Simulation summary

## Sr2CuRuO6 (I4/m)
r2SCAN+U results
calculated band gap: 0.00 eV

## Fe$_4$O$_3$F$_5$ (P$\bar{1}$, no. 2)
r2SCAN+U results
magnetisation: 0.086 T